* orthorhombic SnAl4O7 [#31], Se incorporated on the O sublattice (site 4 of 4), sublattice concentration 1/28: r2SCAN (remark: doubtful: the cell isn't fully relaxed) substitution energy 5.20 eV
* (010) monoclinic Ni3Cu7 surface [#12], 3.5 Å thick: PBEsol theoretical bandgap energy 0.00 eV
* triclinic Nb2Mo2S5Se3 [#1], Sb incorporated on the Se sublattice (site 1 of 3), sublattice concentration 1/6: rVV10 substitution energy 1.57 eV
* tetragonal GdRu4Sn6 [#121]: PBEsol density of electronic states g(E) within roughly 0.4 eV on either side of the Fermi level 0.593 states/eV per atom, spin polarization ratio near the Fermi energy -2.77 %, largest single-site spin moment (m_max) 6.979 Bohr magnetons
* orthorhombic Cs2Li2CdHgSe4 [#21]: r2SCAN Voigt–Reuss–Hill shear modulus 14.42 GPa, aggregate Young's modulus Y (VRH) 36.08 GPa, highest Gamma-point phonon wavenumber of the calculated cell 319.2 cm^-1, mixing energy relative to CsLiHgSe2 and CsLiCdSe2 in the I-4m2 structure 0.450 meV atom⁻¹, VRH Poisson's ratio 0.252, polycrystalline longitudinal elastic wave velocity vl 2.884 km s⁻¹
* Ge5S2Se2Te [R3m], (11-20) surface, 5.9 Å film: LDA CBM depth below vacuum 4.32 eV
* tetragonal YBiO2I2 [#99], neutral I-on-Bi antisite defect, vs. pure elements, 24 atoms/cell: HSE06+D3(BJ) (remark: doubtful: it includes the strain energy of another functional's geometry) E_f 3.68 eV
* monoclinic Ge4SeTe3 [#8], neutral Te self-interstitial, 24-atom host supercell: TASK theoretical gap between the highest occupied and lowest unoccupied levels 0.047 eV
* tetragonal TiMoSn [#139]: BLYP density of electronic states g(E) within roughly 0.4 eV on either side of the Fermi level 0.867 states/eV per atom
* (11-20) hexagonal Ta2MoN3 surface [#187], 5.8 Å thick: HSE06 theoretical bandgap energy 0.00 eV
* LiAgScAlSe4 [I-4]: PBEsol orientationally averaged effective hole mass (harmonic average) 2.328 m₀, Voigt–Reuss–Hill shear modulus 10.38 GPa, aggregate Young's modulus Y (VRH) 28.90 GPa, elastic modulus C11 53.94 GPa, elastic modulus C12 42.37 GPa, elastic modulus C13 39.14 GPa
* Ca2MgSbBi [Cmc21], neutral Ca-on-Mg antisite, 30-atom cell: HSE06 theoretical largest Eg near the Fermi energy 0.847 eV, theoretical gap between the highest occupied and lowest unoccupied levels 0.847 eV
* (101) tetragonal Th2Ge surface [#140], 11.6 Å thick: PBEsol density of electronic states g(E) within roughly 0.2 eV on either side of the Fermi level 1.038 states/eV per atom
* orthorhombic HfPdSi [#62], In incorporated on the Si sublattice, sublattice concentration 1/8: r2SCAN substitution energy 2.15 eV
* (100) monoclinic KAg3Te2 surface [#12], 15.7 Å thick: PBEsol+D3 ionization potential 3.74 eV
* triclinic B5P2AsSb2 [#1]: PBEsol average volume per atom 14.2 Å³ per atom